First-principles data

We ran Stillinger-Weber (force field) on Zn3Cd3S2Se4 (P3m1, No. 156) and found that its bulk modulus is 66 GPa.